Relaxed structures from a DFT study of a free-standing (210) film of 8 cation layers cut from antipolar orthorhombic (Pbca) HfO2; indexed on a 10.0 × 5.2 × 5.0 Å cell, with 6 H2O taken up on each face per 73 Å² cell

They can include metastable forms, forms that only their symmetry keeps from distorting, and reference structures, such as a clean host or a free molecule. Many lattices were held, and may come from another functional. Learned potentials proposed many of the starting structures, and made any amorphous part.

A film (24 H, 32 Hf and 76 O atoms), relaxed in r2SCAN+rVV10:
132
Lattice="5.0416 0 0 0 14.4336 0 0 0 31.7" pbc="T T F"
H 4.635 5.059 7.008
O 3.887 4.461 7.155
H 0.698 9.201 7.209
H 3.091 5.02 7.262
H 0.244 13.307 7.26
H 2.197 1.947 7.398
H 1.285 6.79 7.632
H 2.167 14.207 7.829
O 1.674 1.342 7.933
O 1.474 5.854 7.854
O 0.909 8.575 7.903
O 2.357 13.223 7.94
H 3.379 13.138 7.989
O 4.86 13.155 8.109
H 4.465 3.798 8.6
H 3.5 7.831 8.679
H 3.254 10.844 8.713
H 4.369 0.347 8.796
O 5.029 3.711 9.419
O 2.536 10.903 9.359
O 4.367 1 9.523
O 3.214 8.225 9.509
O 2.462 3.536 9.706
O 0.066 10.749 9.677
Hf 1.142 12.573 9.651
Hf 1.389 5.319 9.79
Hf 1.231 9.083 9.841
Hf 1.283 1.874 9.861
O 0.61 7.167 10.319
O 1.854 14.383 10.379
O 3.186 5.704 10.698
O 4.388 12.911 10.725
Hf 3.794 3.718 11.281
Hf 3.773 10.964 11.274
Hf 3.739 0.259 11.431
Hf 3.83 7.489 11.44
O 5.04 1.999 11.647
O 2.513 9.196 11.613
O 1.888 11.944 11.588
O 2.528 2.024 11.66
O 0.592 4.748 11.659
O 5.029 9.246 11.654
O 3.14 4.342 13.112
O 2.506 7.093 13.059
O 4.41 11.556 13.105
O 0.013 14.309 13.062
O 5.028 6.994 13.154
O 2.534 14.202 13.155
Hf 1.282 1.589 13.33
Hf 1.238 8.81 13.322
Hf 1.248 12.536 13.436
Hf 1.274 5.324 13.483
O 0.633 3.395 14.023
O 1.894 10.614 13.991
O 4.4 9.118 14.347
O 3.162 1.897 14.352
Hf 3.752 7.191 14.889
Hf 3.81 14.398 14.885
Hf 3.8 3.708 15.028
Hf 3.761 10.93 15.027
O 0.646 0.955 15.241
O 0.007 5.52 15.214
O 1.871 8.176 15.236
O 2.511 12.728 15.2
O 2.53 5.432 15.29
O 5.038 12.643 15.272
O 3.167 0.568 16.72
O 2.515 3.318 16.687
O 4.392 7.791 16.722
O 0.006 10.536 16.682
O 5.031 3.234 16.761
O 2.53 10.45 16.754
Hf 1.239 5.035 16.941
Hf 1.282 12.254 16.928
Hf 1.289 1.564 17.072
Hf 1.232 8.782 17.073
O 1.876 6.851 17.614
O 0.642 14.064 17.61
O 4.408 5.35 17.963
O 3.154 12.565 17.955
Hf 3.769 3.427 18.518
Hf 3.794 10.646 18.514
Hf 3.759 7.159 18.632
Hf 3.804 14.374 18.629
O 0.015 1.76 18.806
O 2.507 8.98 18.806
O 0.635 11.62 18.847
O 2.535 1.654 18.897
O 1.887 4.404 18.852
O 5.028 8.872 18.897
O 2.511 6.714 20.303
O 0.002 6.751 20.32
O 0.011 13.931 20.301
O 2.519 13.967 20.317
O 4.407 4.019 20.37
O 3.159 11.237 20.366
Hf 1.221 1.268 20.523
Hf 1.301 8.485 20.524
Hf 1.254 4.999 20.681
Hf 1.267 12.215 20.676
O 1.87 3.049 21.233
O 0.653 10.266 21.232
O 4.377 1.584 21.58
O 3.186 8.801 21.58
Hf 3.758 6.884 22.08
Hf 3.805 14.1 22.078
Hf 3.662 3.402 22.3
O 2.582 5.22 22.287
Hf 3.902 10.62 22.298
O 4.982 12.436 22.284
O 1.841 0.531 22.443
O 0.681 7.749 22.444
O 0.015 5.072 22.586
O 2.507 12.288 22.583
H 1.864 1.205 23.153
H 0.723 5.146 23.239
H 0.658 8.424 23.153
H 1.796 12.363 23.234
O 2.337 2.804 23.844
O 0.185 10.023 23.842
O 4.153 0.211 24.032
H 0.858 2.834 23.963
O 4.877 2.757 24.017
O 3.414 7.43 24.035
O 2.688 9.976 24.016
H 1.665 10.053 23.963
H 4.678 1.775 24.122
H 2.887 8.995 24.123
H 2.874 6.841 24.566
H 4.689 14.054 24.565
H 2.766 2.659 24.692
H 4.798 9.878 24.69
